DFT results

Fe-Ni-Pt compound Fe4NiPt4 (space group I4/mmm) | r²SCAN + SOC | orbital moments (spins along c, Fe): 0.067 μB | orbital moments (spins along c, Ni): 0.051 μB | orbital moments (spins along c, Pt): 0.085 μB | orbital moments (spins along a, Fe): 0.069 μB | orbital moments (spins along a, Ni): 0.017 μB | orbital moments (spins along a, Pt): 0.096 μB
barium iron rhodium oxide (Ba3Fe2RhO9) (space group P6_3mc) | r²SCAN + SOC | orbital moments (spins along c, Rh): 0.031 μB | orbital moments (spins along a, Rh): 0.026 μB
MnNiSb2 (space group P-3m1) | r²SCAN + SOC | orbital moments (spins along c, Mn): 0.022 μB | orbital moments (spins along c, Sb): 0.005 μB | orbital moments (spins along a, Mn): 0.028 μB | orbital moments (spins along a, Sb): 0.006 μB
La-Fe-Sn compound LaFe4Sn6 (space group I-42m) | r²SCAN + SOC | orbital moments (spins along c, La): -0.007 μB | orbital moments (spins along c, Fe): 0.069 μB | orbital moments (spins along a, La): -0.003 μB | orbital moments (spins along a, Fe): 0.079 μB